Simulation summary

1. amorphous WO3 with 4.1 OH per nm² (a model of tungsten's native oxide), tetrakis(dimethylamido)hafnium adsorbed on a full inhibitor layer of 3-hexyne (bound by hexyne + H* → C6H11*; 2.7 per nm²), less one molecule per cell,, 1.46 nm² cell: transition-state theory on r²SCAN+rVV10 (remark: not checked against measurements; one patch of a glass that a learned potential made; with estimated vibrations) activation energy for molecular desorption from the Arrhenius equation at 250 °C 0.85 eV, log10(ν_des / s⁻¹) for desorption of the intact molecule at 250 °C 19.1, log10 of the first-order rate constant for molecular desorption in s⁻¹ at 150 °C 9.0, log10 of the first-order rate constant for molecular desorption in s⁻¹ at 250 °C 10.9, log10 of the first-order rate constant for molecular desorption in s⁻¹ at 350 °C 12.2
2. bare Pt(111), reaction C4H9S* → C4H8 + SH* at a full inhibitor layer of butanethiol (bound by BuSH → C4H9S* + ½ H2; 5.4 per nm²), 1.67 nm² cell: transition-state theory on rev-vdW-DF2//r²SCAN+rVV10 (remark: r2SCAN+rVV10 missed its lab check on layers' densities and losses; a higher saddle may lie on the way; the loss may only thin the layer; the reference surface relaxed to a lower form; with estimated vibrations) common logarithm of the net per-site reaction rate in s⁻¹ at 150 °C, competition from other reactions ignored -5.3, common logarithm of the net per-site reaction rate in s⁻¹ at 250 °C, competition from other reactions ignored -1.9, common logarithm of the net per-site reaction rate in s⁻¹ at 350 °C, competition from other reactions ignored 0.5, common logarithm of the net per-site reaction rate in s⁻¹ at 450 °C, competition from other reactions ignored 2.2
3. bare W(110) surface, H2 adsorbed on a full inhibitor layer of trimethoxy(phenyl)silane (bound by SiPh(OMe)3 → SiC9H13O3* + ½ H2; 1.3 per nm²), 1.48 nm² cell: transition-state theory on rev-vdW-DF2//r²SCAN+rVV10 (remark: r2SCAN+rVV10 missed its lab check on layers' densities and losses; some of the layer's molecules broke further as it was packed) activation energy for molecular desorption from the Arrhenius equation at 250 °C 0.01 eV, log10 of the first-order rate constant for molecular desorption in s⁻¹ at 150 °C 12.9, log10 of the first-order rate constant for molecular desorption in s⁻¹ at 250 °C 12.9, log10 of the first-order rate constant for molecular desorption in s⁻¹ at 350 °C 12.9, log10 of the first-order rate constant for molecular desorption in s⁻¹ at 450 °C 12.9
4. bare Mo(110) surface, tricarbonyl(cycloheptatriene)molybdenum adsorbed on a full inhibitor layer of acetic acid (bound by AcOH → C2H3O* + O* + ½ H2; 3.9 per nm²), 1.54 nm² cell: optB88-vdW//r²SCAN+rVV10 (remark: not checked against measurements) ΔE_ads for the molecularly adsorbed state (negative = stable) -0.93 eV
5. a-Ta2O5 with a surface OH coverage of 4.7 per nm², reaction MoCp2H2 → MoH(C5H5)2* + H* (MoCp2H2 = bis(cyclopentadienyl)dihydridomolybdenum), 1.27 nm² cell: r²SCAN+rVV10 (remark: one patch of a glass that a learned potential made; the slab has a lower form) d_TS(Mo–O) of the bond formed in the reaction 2.54 angstrom, d_TS(H–Ta) of the bond formed in the reaction 1.79 angstrom, d_TS(Mo–H) of the bond cleaved in the reaction 2.34 angstrom, lower bound on the imaginary frequency of the transition state 267 1/cm
6. a-SiO2 with a surface OH coverage of 4.1 per nm², tetrakis(dimethylamido)hafnium adsorbed on a full inhibitor layer of octylphosphonic acid (bound by OctPO3H2 + OH* → PC8H18O3* + H2O; 4.1 per nm²), 1.45 nm² cell: transition-state theory on ωB97M-V//r²SCAN+rVV10 (remark: not checked against measurements; one patch of a glass that a learned potential made; the slab has a lower form; with estimated vibrations) activation energy for molecular desorption from the Arrhenius equation at 250 °C 0.84 eV, log10 of the first-order rate constant for molecular desorption in s⁻¹ at 150 °C 9.0, log10 of the first-order rate constant for molecular desorption in s⁻¹ at 250 °C 11.0, log10 of the first-order rate constant for molecular desorption in s⁻¹ at 350 °C 12.3
7. bare Cu(111) surface, reaction HfCpCl3 → Hf(C5H5)Cl2* + Cl* (HfCpCl3 = trichloro(cyclopentadienyl)hafnium) at a full inhibitor layer of acetic acid (bound by AcOH → C2H3O2* + ½ H2; 6.7 per nm²), 1.48 nm² cell: rev-vdW-DF2//r²SCAN+rVV10 (remark: not checked against measurements; the inhibitors move aside, over an unknown barrier) reaction energy with the products still adsorbed, referenced to the separated reactants -0.55 eV
8. a-Al2O3 with a surface OH coverage of 7.2 per nm², reaction [C6H5FN]* + MoCl5 → Cl* + [C6H5FN]MoCl4 at a full inhibitor layer of FC6H4NH2 (bound by FC6H4NH2 + OH* → C6H5NF* + H2O; 3.6 per nm²), less one molecule per cell,, 1.11 nm² cell: HSE06-D3(BJ)//r²SCAN+rVV10 (remark: not checked against measurements; from a constrained structure, not a true saddle; one patch of a glass that a learned potential made; the products lie above the transition state; the slab has a lower form) transition-state energy relative to the separated reactants -0.68 eV
9. a-HfO2 with a surface OH coverage of 6.7 per nm², trichloro(propyl)silane adsorbed, 1.19 nm² cell, gas at 10 Pa: transition-state theory on rev-vdW-DF2//r²SCAN+rVV10 (remark: not checked against measurements; includes a rearrangement of the surface; one patch of a glass that a learned potential made) log10 θ_eq of the intact molecule at 250 °C, neglecting reactions -8.9
10. bare Ru(0001) versus amorphous SiO2 with 4.1 Si-CH3 per nm², initial uptake of (1-ethyl-1,4-cyclohexadiene)(ethylbenzene)ruthenium with no inhibitor, precursor at 10 Pa: transition-state theory on rev-vdW-DF2//r²SCAN+rVV10 (no better than guessing on published processes) (remark: this method missed its lab check on sticking probabilities; first steps on ideal surfaces, not a film's selectivity; one patch of a glass that a learned potential made; the slab may have a lower form; this approach missed its lab check on selectivity; uptake on Ru(0001) may be too high; uptake on methylated SiO2 is rough) log10 of the uptake rate on Ru(0001) over that on methylated SiO2 (150 °C) 36.6, log10 of the uptake rate on Ru(0001) over that on methylated SiO2 (250 °C) 31.1, log10 of the uptake rate on Ru(0001) over that on methylated SiO2 (350 °C) 27.4
11. amorphous Si3N4 film surface with NH2 and NH site densities of 4.3 and 4.3 nm⁻², respectively, HfCl4 adsorbed on a full inhibitor layer of pinacolborane (bound by HBpin + H* → BC6H12O2* + H2; 1.7 per nm²), less one molecule per cell,, 1.16 nm² cell, gas at 10 Pa: transition-state theory on ωB97M-V//r²SCAN+rVV10 (remark: not checked against measurements; one patch of a glass that a learned potential made; the slab has a lower form; with estimated vibrations) log10 θ_eq of the intact molecule at 250 °C, neglecting reactions 0.0
12. clean TiN(100), reaction RuCpEt(CO)2 → Ru(C5H5)(CO)2* + Et* (RuCpEt(CO)2 = dicarbonyl(cyclopentadienyl)(ethyl)ruthenium), 1.16 nm² cell: RPBE//r²SCAN+rVV10 (remark: r2SCAN+rVV10 missed its lab check on barriers; a structure isn't fully relaxed) E_a from the adsorbed state 0.87 eV, transition-state energy relative to the separated reactants 1.34 eV
13. Si0.5Ge0.5(100) surface with each dimer's Si bearing OH and its Ge bearing H, on alternate sides of the dimer row, reaction O-H* + RuO4 → O-RuO3(OH)*, 1.22 nm² cell: r²SCAN+rVV10 (remark: this method missed its lab check on barriers; a lower path may exist; a lower, reacted state exists; an electron probably moves on adsorption; one random arrangement of the alloy) E_a from the adsorbed state 0.48 eV
14. hydroxylated monoclinic ZrO2(-111), with 4.5 bridging OH per nm², carrying the product of O-H* + Ru(PhEt)(Et-chd) → O-Ru(PhEt)(Et-chd·H)*, H2 adsorbed, 1.33 nm² cell: transition-state theory on optB88-vdW//r²SCAN+rVV10 (remark: not checked against measurements) activation energy for molecular desorption from the Arrhenius equation at 250 °C 0.13 eV, log10 of the first-order rate constant for molecular desorption in s⁻¹ at 150 °C 12.3, log10 of the first-order rate constant for molecular desorption in s⁻¹ at 250 °C 12.6, log10 of the first-order rate constant for molecular desorption in s⁻¹ at 350 °C 12.8, log10 of the first-order rate constant for molecular desorption in s⁻¹ at 450 °C 12.9
15. H-terminated Si(100)-(2×1), one H per surface dimer atom, reaction Si-H* + Ru(acac)2(CO)2 → Si-Ru(acac)(CO)2* + Hacac (Ru(acac)2(CO)2 = bis(acetylacetonato)dicarbonylruthenium), 2.36 nm² cell: optB88-vdW//r²SCAN+rVV10 (remark: r2SCAN+rVV10 missed its lab check on barriers; the saddle may be that of another motion) E_a from the adsorbed state 1.45 eV, transition-state energy relative to the separated reactants 0.68 eV
16. bare Ru(0001) surface, reaction Ru(tmm)(CO)3 → C7H5O3Ru* + H* (by C-H scission; Ru(tmm)(CO)3 = tricarbonyl(trimethylenemethane)ruthenium) at a full inhibitor layer of (dimethylamino)dimethyl(octyl)silane (bound by SiMe2(nOct)(NMe2) → SiC12H28N* + ½ H2; 1.9 per nm²), less one molecule per cell,, 1.57 nm² cell, gas at 10 Pa: transition-state theory on optB88-vdW//r²SCAN+rVV10 (remark: not checked against measurements; from a constrained structure, not a true saddle; the reference layer relaxed to a lower form; the top may be a constrained point on the way into the layer; with estimated vibrations) common logarithm of the forward reaction rate coefficient (per second, from the adsorbed state) at 250 °C 11.1
17. bare Cu(111) versus amorphous Si3N4 with 4.3 F and 4.3 NH per nm², initial uptake of tetrakis(tert-butoxo)hafnium with no inhibitor, precursor at 10 Pa: transition-state theory on r²SCAN+rVV10 (no better than guessing on published processes) (remark: this method missed its lab check on sticking probabilities; first steps on ideal surfaces, not a film's selectivity; one patch of a glass that a learned potential made; the limits are for a further step that takes 1 s or no time; the slab has a lower form; this approach missed its lab check on selectivity) lower limit of the log₁₀ uptake-rate ratio, Cu(111) to fluorinated Si3N4, at 350 °C 0.8, upper limit of log₁₀ of R(Cu(111))/R(F-passivated Si3N4) at T = 350 °C 4.5
18. bare Ir(111) surface, reaction Ru(EtCp)2 → Ru(EtCp)* + EtCp* (Ru(EtCp)2 = bis(ethylcyclopentadienyl)ruthenium) at a full inhibitor layer of aniline (bound by aniline → aniline*; 1.3 per nm²), 1.59 nm² cell, gas at 10 Pa: transition-state theory on optB88-vdW//r²SCAN+rVV10 (remark: not checked against measurements; from a constrained structure, not a true saddle; the product can fall back, so it assumes a further step that takes 1 s; the top may be a constrained point on the way into the layer; with estimated vibrations) common logarithm of the net per-site reaction rate in s⁻¹ at 150 °C, competition from other reactions ignored 3.9, common logarithm of the net per-site reaction rate in s⁻¹ at 250 °C, competition from other reactions ignored 3.0, common logarithm of the net per-site reaction rate in s⁻¹ at 350 °C, competition from other reactions ignored 0.3
19. bare Co(0001) surface, reaction Ru(EtCp)2 → C14H17Ru* + H* (by C-H scission; Ru(EtCp)2 = bis(ethylcyclopentadienyl)ruthenium) at a full inhibitor layer of bis(dimethylamino)dimethylsilane (bound by SiMe2(NMe2)2 → SiC6H17N2* + ½ H2; 0.7 per nm²), 1.47 nm² cell: optB88-vdW//r²SCAN+rVV10 (remark: not checked against measurements; the inhibitors move aside, over an unknown barrier) E_a from the adsorbed state 0.43 eV
20. wurtzite CoO(0001) with 5.7 bridging OH per nm² (a model of native cobalt oxide), reaction Ru(EtCp)2 → C14H17Ru* + H* (by C-H scission, and then H2O leaves to the gas; Ru(EtCp)2 = bis(ethylcyclopentadienyl)ruthenium) at a full inhibitor layer of (dimethylamino)trimethylsilane (bound by SiMe3(NMe2) + H* → SiC3H9* + C2H7N; 2.8 per nm²), less one molecule per cell,, 1.40 nm² cell, gas at 10 Pa: transition-state theory on optB88-vdW//r²SCAN+rVV10 (remark: not checked against measurements; this method nearly closes the oxide's gap; with estimated vibrations) common logarithm of the net per-site reaction rate in s⁻¹ at 150 °C, competition from other reactions ignored 1.8, common logarithm of the net per-site reaction rate in s⁻¹ at 250 °C, competition from other reactions ignored 1.3, common logarithm of the net per-site reaction rate in s⁻¹ at 350 °C, competition from other reactions ignored 0.8
21. hydroxylated hexagonal La2O3(0001) (10.0 OH/nm²), reaction [C4H9S]* + MoO2Cl2 → Cl* + [C4H9S]MoO2Cl at a full inhibitor layer of butanethiol (bound by BuSH + OH* → C4H9S* + H2O; 5.8 per nm²), less one molecule per cell,, 1.20 nm² cell: HSE06-D3(BJ)//r²SCAN+rVV10 (remark: not checked against measurements; from a constrained structure, not a true saddle; other bonds change too; the products lie above the transition state; the slab has a lower form; the surface has many forms, and lower ones may exist) transition-state energy relative to the separated reactants -0.73 eV
22. Cu2O(100) with 5.6 bridging OH per nm² (a model of copper's native oxide), carrying the product of O-H* + Ru(acac)2(CO)2 → O-Ru(acac)(CO)2* + Hacac, reaction Ru(acac)(CO)2* + H2 → RuH(CO)2* + Hacac, 1.43 nm² cell, gas at 10 Pa: transition-state theory on optB88-vdW//r²SCAN+rVV10 (remark: not checked against measurements; a lower path may exist; the precursor's own reaction is doubtful; the reference surface relaxed to a lower form; the surface rearranged as it relaxed) common logarithm of the net per-site reaction rate in s⁻¹ at 150 °C, competition from other reactions ignored -8.3, common logarithm of the net per-site reaction rate in s⁻¹ at 250 °C, competition from other reactions ignored -6.3, common logarithm of the net per-site reaction rate in s⁻¹ at 350 °C, competition from other reactions ignored -5.0, common logarithm of the net per-site reaction rate in s⁻¹ at 450 °C, competition from other reactions ignored -4.0
23. amorphous MoO3 with 4.1 OH per nm² (a model of molybdenum's native oxide), carrying the product of Ru(chd)(CO)3 → Ru(chd)(CO)2* + CO, reaction Ru(chd)(CO)2* + H2 → Ru(chd)(CO)2(H2) (which leaves the surface), 1.46 nm² cell: rev-vdW-DF2//r²SCAN+rVV10 (remark: not checked against measurements; one patch of a glass that a learned potential made; the precursor's own reaction is doubtful) energy of the separated products relative to the separated reactants 1.22 eV
24. 4H-SiC(0001), with one H on each top Si atom, reaction Mo(PhEt)2 → Mo(PhEt)* + PhEt (Mo(PhEt)2 = bis(ethylbenzene)molybdenum), 0.98 nm² cell: HSE06-D3(BJ)//r²SCAN+rVV10 (remark: r2SCAN+rVV10 missed its lab check on barriers; a lower path may exist; a structure isn't fully relaxed; on the hexagonally stacked one of this polytype's two terraces) transition-state energy relative to the separated reactants 1.21 eV
25. clean NiAl(110), reaction MoO2Cl2 → MoOCl2* + O* at a full inhibitor layer of butanethiol (bound by BuSH → C4H9S* + ½ H2; 6.5 per nm²), less one molecule per cell,, 0.92 nm² cell, gas at 10 Pa: transition-state theory on rev-vdW-DF2//r²SCAN+rVV10 (remark: not checked against measurements; from a constrained structure, not a true saddle; the adsorbed precursor is ionized, so this holds only at about one per cell; the inhibitors move aside, over an unknown barrier; the rate leaves out the wait in a deeper state, so may be far too fast; the reference layer relaxed to a lower form; the top may be a constrained point on the way into the layer; with estimated vibrations) common logarithm of the forward reaction rate coefficient (per second, from the adsorbed state) at 400 °C 4.7